Computed values

Crystal	Symmetry	Case	Theory	Remark	Result
zinc-blende indium(III) phosphide	-	substitutional chlorine impurity at the phosphorus site, neutral, Cl relaxed off the site, like an interstitial beside a vacancy	PBEsol (partly with r²SCAN force constants) + T-matrix and Boltzmann transport	the same calculation in r2SCAN missed its lab check; rough, as an atom is too loosely held to be harmonic	defect concentration for a 10% reduction in lattice thermal conductivity at room temperature 6.4e+17 cm⁻³; defect concentration for a 50% reduction in lattice thermal conductivity at room temperature 1.3e+19 cm⁻³
gas-phase ligand exchange BCl₃ + Si(CH₃)₃(N(CH₃)₂) → BCl₂N(CH₃)₂ + SiCl(CH₃)₃	-	-	ωB97M-V//ωB97X-D3(BJ)	-	Eckart-barrier tunneling enhancement factor at the highest saddle point at 100 °C 0.96; Eckart-barrier tunneling enhancement factor at the highest saddle point at 200 °C 0.96; Eckart-barrier tunneling enhancement factor at the highest saddle point at 300 °C 0.97; Eckart-barrier tunneling enhancement factor at the highest saddle point at 400 °C 0.97
amorphous 3:2:1 indium-gallium-zinc oxide	-	In atom (neighbours O at 2.00, 2.03, 2.11 and 2.14 Å; nearest metal In at 3.24 Å; 3.63 Å from the defect) at interstitial H (charge +1; as a hydroxyl; nearest metals Ga at 2.4 Å, Zn at 2.5 Å, Ga at 2.8 Å, Zn at 2.9 Å and Ga at 3.1 Å)	r²SCAN ΔSCF	not checked against measurements; a learned potential made the glass; without the cell's charged background, about 0.2 eV higher per unit of positive charge	In 3d core-level binding energy shift relative to the In average in the defect-free film 0.17 eV
hydroxylated monoclinic ZrO2(001), with 7.5 bridging OH per nm², after adsorbing 1.9 HCl per nm²	-	1.07 nm² cell	r²SCAN+rVV10	-	no. of broken back bonds (whole cell) 0
transition state of the gas-phase ligand exchange Ti(CH3)2Cp2 + Zn(C2H5)2 → Ti(C2H5)(CH3)Cp2 + Zn(C2H5)(CH3)	-	singlet path	ωB97X-D3(BJ)	-	modulus of the imaginary frequency ω‡ 103 cm^-1; Ti–Zn distance for the extra bond between the two reactants 2.65 Å; Ti-Zn Mayer bond order (extra bond between the reactants) 0.24; Hirshfeld charge of the first reactant fragment 0.05 e
pristine Ir(111)	-	ordered monolayer of the phosphonic acid C12H24F3O3P (R-PO(OH)2 → RPO3H* + ½ H2, R = 12,12,12-trifluorododecyl)	r²SCAN+rVV10 on rev-vdW-DF2 geometries	not checked against measurements; a thicker slab probably binds a little more strongly; a small difference, which magnifies errors	differential reaction energy per molecule from 3.14 to 3.93 molecules/nm² (negative = favorable) -2.7 eV; differential reaction energy per molecule from 3.93 to 4.49 molecules/nm² (negative = favorable) -2.3 eV
aluminum antimonide (AlSb)	No. 216	(111) coherent twin boundary, a rotation twin, repeated every 36 Å	HSE06 on r²SCAN geometries	not checked against measurements; a shift away from the gap comes only from the repetition	calculated decrease in band gap 0.006 eV; VBM shift relative to the perfect crystal 0.010 eV; conduction band minimum relative to that of the pristine bulk 0.005 eV
a-InGaZnO₄ at a low density of 5.24 g/cm³	-	O atom (bonded to 1 In and 2 Zn; to 2 In and 1 Zn without the defect; 2.63 Å from the defect) at an O vacancy with one H 2.3 Å away (charge +1; as H on metal; the missing O was bonded to 1 In, 1 Ga and 1 Zn; the metals nearest to the vacant site are In at 2.1 Å, Zn at 2.4 Å, Ga at 3.3 Å, In at 3.5 Å and Zn at 3.7 Å)	DFT-r2SCAN	not checked against measurements; a learned potential made the glass; includes a lasting rearrangement of the glass; without the cell's charged background, about 0.2 eV higher per unit of positive charge; with the core hole its sign may differ	initial-state O 1s core-level binding energy shift relative to the O average in the defect-free film -0.05 eV; initial-state O 1s core-level shift (CLS) from the same atom's binding energy in the pristine structure -0.33 eV
Al7 N8 Sc1	No. 8	substitutional rhenium impurity at the aluminum site, an ordered alloy, on the 2a site with 4 N neighbours at a mean 1.91 Å	DFT-HSE06	-	PL band width W(300 K) for electron capture by the +2 state 0.58 eV
HfO2	Pca21	Mg on Hf's site next to N on O's site, charge +3, at a 3-fold site of O, C1 symmetry, local vibrational mode: the 3rd highest of 3	RPBE at r²SCAN's lattice	its lab check passed, but had no case like this	ω_harm 826 cm^-1
a-In-Zn-O (cation ratio In:Zn = 1:5)	-	nearest metal to an H on metal at an O vacancy holding one H (charge +1)	HSE06 ΔSCF on r²SCAN geometries	not checked against measurements; a learned potential made the glass; some sites include a lasting rearrangement of the glass	Zn 2p ΔBE spread (1σ over the 18 selected sites that are Zn) 0.20 eV
6-atom Pd cluster on the bare, p(2×2)-reconstructed Si(100) surface with buckled dimers	-	-	r²SCAN+rVV10	this method missed its lab check; reactions weren't searched for, so a lower one may exist	energy of the configuration with broken surface bonds relative to the lowest-energy intact one -0.95 eV
niobium metal (Nb)	No. 229	free-standing (111) slab, 1.82 nm thick,, 19 atomic layers, 300 K, current along [10-1]	PBEsol on rescaled r²SCAN geometries	not checked against measurements; functionals differ widely on its moments	conductance per unit width in the ballistic limit (Fermi energy shifted by -0.2 eV) 20.4 G₀/nm; conductance per unit width in the ballistic limit (Fermi energy shifted by -0.1 eV) 17.5 G₀/nm; conductance per unit width in the ballistic limit (Fermi energy shifted by +0.1 eV) 14.4 G₀/nm; conductance per unit width in the ballistic limit (Fermi energy shifted by +0.2 eV) 13.1 G₀/nm
Si-site vacancy close to the interface of a Hf₀.₅Zr₀.₅O₂/SiO₂ bilayer on Si(001)	-	1.7 Å into the Si from interface 1, the upper (001) face of Si against SiO2, at a site bonded to 4 Si	DFT-r2SCAN	one site in one model; a nearby site is lower; a lower state of another sort isn't counted; the defect moves or rebonds away from this site; includes a wider rearrangement of the stack; the same calculation in HSE06 missed its lab check	effective correlation energy U for defect charge q = 0 1.45 eV
hexagonal gallium(III) nitride	-	aluminum-calcium pair (Al_Ga–Ca_Ga), charge 0, spin 1/2, about C1 symmetry, nucleus: Ga with 4 N at 1.93 to 1.95 Å, 3.38 Å from the atom with the most spin	DFT-HSE06	-	C_Q(⁶⁹Ga) -3.89 MHz; η_EFG 0.32; net unpaired spin inside the atomic Voronoi polyhedron -0.002 electrons; PAW-sphere s spin population of the atom -0.001 electrons; net p-electron spin within the atom's projector augmented-wave sphere -0.001 electrons
W	Pm-3n	interstitial Mn	RPBE on r²SCAN geometries	not checked against measurements	solution energy of Mn relative to bulk Mn 4.73 eV
prereaction complex for the ligand exchange Co(CH₂CHCH₂)(CO)₃(g) + Al(C₂H₅)₃(g) → Co(C₂H₅)(CO)₃(g) + Al(CH₂CHCH₂)(C₂H₅)₂(g)	-	singlet	ωB97M-V//ωB97X-D3(BJ)	not checked against measurements	enthalpy minus the summed enthalpies of the isolated reactants, all at 298 K -31.9 kJ/mol
2H-aluminum nitride	-	gallium-lithium pair (Ga_Al–Li_Al), charge +1, spin 3/2, about Cs symmetry, nucleus: Ga with 4 N at 1.92 to 1.96 Å, part of the defect, 3.8 Å from the atom with the most spin	r²SCAN on HSE06 geometries	the isotropic part lacks core polarization; in a test radical the isotropic part was over 25% off the all-electron value	isotropic hyperfine parameter a(⁶⁹Ga) -34.0 MHz; dipolar hyperfine coupling T(⁶⁹Ga) (A∥ = A_iso + 2T) 1.33 MHz
mono-H-terminated Ge(100)-(2×1) (one H bonded to each dimer atom)	-	etch step (*Ge)2GeBr2 + Br(g) → (*Ge)GeBr3 + *Ge• (Br• breaking the Ge-Ge back bond; once the site has reacted with 1 HBr), 1.28 nm² cell	RPBE//r²SCAN+rVV10	not checked against measurements; its electronic state is in doubt; the radical is already chemically bound; without the halogen atom's spin-orbit coupling	adsorption energy before reaction (negative if bound) -0.79 eV
copper (Cu)	No. 225	cleavage fracture on a (100) plane decorated with Se_Cu substitutional defects, 3.92 Se per nm² or 1 per 4 primitive cells of the plane, neutral cell, cut between atomic planes 1.79 Å apart	DFT-r2SCAN	not checked against measurements	Griffith work of fracture after relaxation (both fracture surfaces together) 2.31 J/m^2
rutile titania	-	gallium-magnesium pair (Ga_Ti–Mg_Ti), charge -3	DFT-r2SCAN	such values missed their lab check, which had only other elements	initial-state Ti 2p core-level shift (CLS) in binding energy vs. pristine bulk, mean over 2 atoms 3.1 Å from the defect centre -0.39 eV; initial-state Ti 2p BE shift vs. pristine bulk (one atom at 4.4 Å from the defect center, lower-valued of 2 distinct environments there) -0.24 eV; initial-state Ti 2p core-level binding energy shift relative to the pristine crystal for an atom 4.4 Å from the defect center (higher value of 2 inequivalent site types at that distance) -0.04 eV
Re_6 cluster on α-cristobalite SiO₂(101) (2.4 OSiMe3/nm², 2.4 OH/nm²)	-	-	r²SCAN+rVV10	this method missed its lab check; reactions weren't searched for, so a lower one may exist	energy of the configuration with broken surface bonds relative to the lowest-energy intact one -2.66 eV
C	Fd-3m	Al on C's site next to N on C's site, charge -1, spin 1/2, about Cs symmetry, nucleus: N with 2 C at 1.41 Å and 1 Al at 1.71 Å, part of the defect, 1.99 Å from the atom with the most spin	DFT-HSE06	-	nitrogen-14 hyperfine interaction tensor eigenvalue closest to zero 103 MHz; ¹⁴N HFC principal value A_ii (second largest in magnitude) 103 MHz; principal ¹⁴N hyperfine coupling constant of largest magnitude 137 MHz; core-polarization contribution to the ¹⁴N isotropic hyperfine coupling constant -9.64 MHz
one He atom on free-standing monolayer 1H-MoSe2 with O in place of one Se of the upper face	-	-	transition-state theory on HSE06-D3(BJ) on r²SCAN+rVV10 geometries	not checked against measurements; rough, by a factor of ten or more; no tunnelling	log10 of the through-sheet barrier-crossing rate (s⁻¹ per pore, from the gas phase at 1 bar, 25 °C) -74.1; log10 of the through-sheet barrier-crossing rate (s⁻¹ per pore, from the gas phase at 1 bar, 400 °C) -29.1